First-principles data

A defect pair of a vacancy on the In sublattice and a Si-on-In substitution in CuAu-I ordered In0.5Ga0.5As (P-4m2) (In and Ga in alternate (001) planes (the real alloy is mostly random), charge -2, Cs symmetry, local vibrational mode: the 2nd highest of 3) was studied in r2SCAN, where its wave number within the harmonic approximation equals 338 cm⁻¹, its ω_harm (64-site cell, 1 k-point) equals 341 cm⁻¹ and its harmonic frequency with the defect's ²⁸Si replaced by ³⁰Si equals 328 cm⁻¹.

A C atom (in a molecule with no bond to the surface; bonded to 3 H and O) of intact adsorbed Hf(MeCp)2Me(OMe) on amorphous SiO2 with 4.1 Si-CH3 per nm² (coverage 0.69 per nm²) was studied in PBEsol ΔSCF on r2SCAN+rVV10 geometries (remark: not checked against measurements; one small patch, and a learned potential made the glass), where its core-level C 1s binding-energy shift (relative to C bonded to 3 H and O in gaseous Hf(MeCp)2Me(OMe)) equals -1.33 eV.

tetragonal (P4mm) KNbO3(001) sandwiched between short-circuited Rh(001) electrodes (16 cation planes thick, ending in NbO2 below and KO above, fcc Rh strained to fit the film, abrupt single-domain model, polarized toward the top interface, reached by spontaneous reversal from the opposite polarity, at the interface that the polarization points toward) was studied in r2SCAN+rVV10 (remark: not checked against measurements), where its film–electrode spacing, measured from the outermost cations to the first electrode plane equals 2.56 Å, its intralayer buckling of the electrode's 1st layer equals 0.30 Å, its Bader charge summed over the near half of the electrode, per interface area equals 0.56 e/nm², its mean O Bader charge (outermost O sites of the film) equals -1.12 e and its max. height of film O above the film's terminating cation layer equals 0.19 Å.

Si_i diffusion in Hf (hafnium metal) (P6_3/mmc) was studied in r2SCAN, where its transition-state silicon magnetic moment equals 0 μB, its V_rel (saddle point) equals 19.4 Å^3 and its minimum Si-Hf distance at the transition state equals 2.45 Å.

Within r2SCAN+rVV10, the reaction TiCl4 → TiCl3* + Cl* (dissociative adsorption) on (2×2) oxygen-covered Ru(0001) surface at 1/4 monolayer coverage in hcp sites (in-plane supercell area 1.01 nm²) (remark: not checked against measurements; the product has a lower form) is found to have an energy of the product relative to the separated reactants of -2.67 eV.

Within ωB97M-V/SMD//B3LYP-D4, the third intermediate (INT3) in the aqueous H3PO4 cleavage of the Si-N bond of SiF3-N(SiH3)2, a silicon nitride cluster model (2 further explicit waters, etchant at 1 mol/L, associative path; at this point: adduct) is found to have a Si-N Wiberg bond order (bond to the leaving group) of 0.46, an IAO atomic charge at the Si centre of 2.00 e, an IAO charge on the leaving N of -1.11 e and a Wiberg index of the Si–O bond just formed of 0.71.

The reaction Se-Se + HCl → Se-Cl + H-Se of one molecule with one Se-Se bond in As2Se3 in the amorphous state (at one 2.35 Å bond picked for a low transition state and for a low product, with the attacked Se bonded to 1 Se and 1 As, and the leaving Se to 1 Se and 1 As at an angle of 92° to the bond) was studied in PBE0-D3(BJ) on r2SCAN+rVV10 geometries (remark: not checked against measurements; a learned potential made the glass), where its relative energy ΔE of the reactant complex (free gas + empty glass = 0) equals 0.03 eV.

Within rev-vdW-DF2, an ordered monolayer of the sulfonic acid C8H18O3S (R-SO3H → RSO3* + H*, R = octyl, H* on a surface anion) on pristine α-Al2O3(1-102) (2-molecule cell, 2.74 molecules/nm²) is found to have a tail gauche bond count of 0 per cell, an average number of bonds to the surface of 2 per molecule and an avg. bond length, adsorbate O to substrate Al of 1.90 Å.

A freestanding 0.79 nm (10-10) film of NbSi2 (niobium disilicide) (P6_222) (11 atomic planes thick, silicon outermost on each side, initially 0.66 Å from the silicon plane beneath, conduction along [0001] at 300 K) was studied in RPBE on rescaled r2SCAN geometries (remark: not checked against measurements), where its conductance per unit width in the ballistic limit equals 3.97 G₀/nm, its area-specific ballistic conductance G_bal/A equals 0.388 ×10¹⁵ S/m², its ratio of ballistic conductance per cross-sectional area to that of the bulk equals 1.14 and its (σ/τ)/(σ/τ)_bulk at equal constant τ equals 0.524.

the oxidation reaction between H2O2(aq) and the germanium-silicon bond of Ge(OSiH3)2(SiH3)-SiH3 (cluster representation of SiGe with its native oxide on top) (1 M etchant, +3 explicit H2O, multi-step oxidation) was studied in PBE0-D3(BJ)/SMD//B3LYP-D4 (remark: this method missed its lab check), where its Gibbs free energy of the first intermediate (bond intact) relative to the separated reactants at 25 °C equals 75.4 kJ mol⁻¹, its ΔG of IM2 relative to isolated reactants at 25 °C (bond broken, vacated site empty) equals 61.1 kJ mol⁻¹ and its Gibbs energy of the third transition state relative to the separated reactants (Ge-O forms, O-O breaks and 2 H transfers, 25 °C) equals 88.1 kJ/mol.

Within r2SCAN molecular dynamics, the recoil ejection of Mo from the surface of initially bare Mo(100), then modified (added S: 5.1 per nm²) (kick along the outward normal to the Mo atom, which has 9 Mo-Mo and 2 Mo-S bonds to the surface and lies 1.06 Å below the highest atom, 0.79 nm² cell at 0 K, one trajectory after a recoil of 7.681 eV) is found to have a peak pull-back force F_max(Mo) of 3.66 eV/Å, a molybdenum height increase Δh at peak force of 0.65 Å, an ejection angle from the surface normal as the Mo clears the surface of 0 °, a lateral KE of the ejected Mo as it comes clear of 0.00 eV, a slab kinetic energy as the Mo atom clears the surface of 0.68 eV and a largest slab-atom displacement at the moment the ejected Mo comes clear of 0.22 Å.

Within r2SCAN+rVV10, the ligand transfer F* + Sn(acac)2 → acac* + SnF(acac), which hands acac to a top Y atom (originally bonded to 8 F) on YF3(010) (1.66 nm² slab cell) (remark: not checked against measurements) is found to have an energy of the deepest minimum found relative to the separated reactants of -1.80 eV and a ΔE from the most strongly bound state found to the isolated products of 1.54 eV.